| formula | space group | case | theory | remark | result |
|---|---|---|---|---|---|
| triclinic Pb3SnSSe3 | P1 | neutral vacancy on the Pb sublattice (site 3 of 3), 32-atom cell, from the pure elements | r2SCAN meta-GGA | - | formation energy 1.7 eV |
| MoRuGe2 | P21 | - | PET-OMAD-S (machine-learned potential) | - | volume 15 Å³ per atom |
| Cs2PbCl2Br2 | I4/mmm | - | GGA-PBEsol | - | elastic Debye temperature 124.9 K |
| trigonal In7GaSe5S3 | P3m1 | neutral vacancy on the S sublattice (site 3 of 3), 48-atom cell, from the pure elements | DFT-LDA | doubtful: it includes the strain energy of another functional's geometry | formation energy 2.7 eV |
| rhombohedral WSiC2 | R3m | neutral vacancy on the W sublattice, 28-atom cell | r2SCAN meta-GGA | - | density of states within about 0.4 eV of the Fermi level 0.338 states/eV per atom |
| Co2V2O7 | C2/m | - | GGA-PBEsol | - | density of states within about 0.4 eV of the Fermi level 0.699 states/eV per atom; spin polarisation near the Fermi level -89.24 %; largest spin moment on one atom 2.411 μB |
| orthorhombic FeRh2Al8 (001) surface | Immm | 16.0 Å film | r2SCAN+rVV10 | not the ground state | work function 4.7 eV |
| trigonal SrAgCu2Sb2 (10-10) surface | P-3m1 | 15.2 Å film | r2SCAN meta-GGA | - | surface energy 0.7 J/m² |
| monoclinic ZnN6 | C2 | substitutional F on the N site (site 4 of 8), 2.78% F | optPBE-vdW | - | calculated widest gap near the Fermi level 0.994 eV; calculated gap between filled and empty levels 0.994 eV |
| rhombohedral La8P3NS3 | R-3m | substitutional As on the P site, 1 in 6 | r2SCAN meta-GGA | - | substitution energy 0.1 eV |
| Sr2Rh4Sn3Sb | P-4m2 | neutral Sn vacancy (4-fold site), 30-atom cell | HISS | - | density of states within about 0.4 eV of the Fermi level 0.401 states/eV per atom |
| orthorhombic YPt2Ge2 | Cmme | substitutional Zn on the Ge site (4-fold site), 1 in 12 | HSE06 hybrid DFT | doubtful: it includes the strain energy of another functional's geometry | substitution energy -0.3 eV |
| orthorhombic Pd2SnP | Pnma | - | optB86b-vdW | doubtful: it includes the strain energy of another functional's geometry | formation energy -0.4 eV per atom |
| BaCu3O4 | Cmmm | In substituting for Cu (site 2 of 2), 1 in 12 | r2SCAN+D4 | doubtful: the moment doesn't fit the electron count, so bands are partly filled on this k-mesh | net spin moment of the cell 3.732 μB; largest spin moment on one atom 0.554 μB |
| orthorhombic GeSiO4 (010) surface | Cmmm | 15.3 Å film | GGA-PBEsol | - | electron affinity 5.4 eV |
| orthorhombic La2Ir4RhGe3 | C222 | substitutional Fe on the Ir site (site 1 of 3), 1 in 12 | HSE06 hybrid DFT | - | density of states within about 0.4 eV of the Fermi level 0.412 states/eV per atom |
| orthorhombic HfNb2TiO8 (010) surface | Cmm2 | 10.1 Å film | r2SCAN meta-GGA | doubtful: the cells may differ in a second way, such as a distortion that only some of them made, so their differences needn't come from the stated change | magnetic moment 0.1 μB per atom |
| monoclinic Sn5GeSi5C | Cm | - | PET-OMat-S (machine-learned potential) | - | longitudinal speed of sound in a polycrystal 4.794 km/s; transverse speed of sound in a polycrystal 2.727 km/s; elastic Debye temperature 310.2 K |
| tetragonal La2Ni4GeSi3 | P-4m2 | neutral La-on-Ni antisite defect (site 2 of 3), 30-atom cell | DFT-LDA | - | density of states within about 0.4 eV of the Fermi level 0.528 states/eV per atom |
| tetragonal YCo2P2 | P4/nmm | - | HSE06 hybrid DFT | - | calculated band gap 0.0 eV |
| trigonal In2AlAsSb2 | P3m1 | neutral Al-on-Sb antisite defect (site 3 of 4), 36-atom cell, from the pure elements | SCAN+rVV10 | doubtful: it includes the strain energy of another functional's geometry | formation energy 2.2 eV |
| SnGe3SeTe3 | R3m | neutral Te vacancy (next to 6 Ge), 32-atom cell, from the pure elements | PET-OMat-S (machine-learned potential) | - | formation energy 2.0 eV |
| hexagonal Ti3Mn3SiAs2 | P-62m | substitutional Sb on the As site, 1 in 6 | r2SCAN meta-GGA | doubtful | lattice constant a 6.532 Å; lattice constant c 3.663 Å; mean distance from the doped site to its 9 nearest neighbours 2.717 Å; change in volume per atom 2.413 % |
| hexagonal Sc5Ge3 | P6_3/mcm | substitutional vanadium on the Ge site, 1 in 12 | HSE06 hybrid DFT | - | substitution energy 3.0 eV |
| Cd4ZnS4Te | R3m | (11-20) surface, 4.1 Å film | GGA-PBEsol | - | calculated smallest direct gap 2.183 eV |
| orthorhombic RbHS | Cmcm | neutral S self-interstitial, 24-atom cell, from the pure elements | r2SCAN meta-GGA | - | formation energy 0.5 eV |
| Y4AgZn | P4/mmm | neutral Y vacancy (next to 4 Zn), 24-atom cell, from the pure elements | HSE06 hybrid DFT | doubtful: it includes the strain energy of another functional's geometry | formation energy 2.1 eV |
| tetragonal Mg6GaSn | P4/mmm | neutral Ga-on-Mg antisite defect (next to 8 Mg and 4 Sn), 32-atom cell, from the pure elements | PET-OMat-S (machine-learned potential) | - | formation energy 0.0 eV |
| KN3 | R-3m | (11-20) surface, 8.3 Å film | HSE06 hybrid DFT | - | mean distance to the nearest neighbour 1.575 Å; distance between the film's outermost nuclei 6.206 Å; shortest distance between two atoms 1.173 Å |
| Hf5Se9Te | P3m1 | Cl substituting for Se (site 1 of 9), 1 in 27 | r2SCAN+D3(BJ) | - | substitution energy -0.3 eV |
| cubic ZnRu7Si8 | Fd-3m | far pair | WC | - | density of states within about 0.4 eV of the Fermi level 0.252 states/eV per atom |
| rhombohedral MgCu5 | R32 | - | BEEF-vdW | - | density of states within about 0.2 eV of the Fermi level 0.292 states/eV per atom |